r2SCANh predicts that AlGaInScN4 (space group Pm, no. 6) (remark: doubtful: it includes the strain energy of another functional's geometry) has an E_mix (ref. ScIn2AlN4 and ScGa2AlN4, both Pm) of 40.55 meV per atom.